Formula & Symmetry & Case & Functional & Specific surface energy [J/m2] \\
\hline
La3Rh2PtSn3 & P-62m & (10-10) surface, 12.9 Å film & SevenNet-0 (machine-learned potential) & 0.8 \\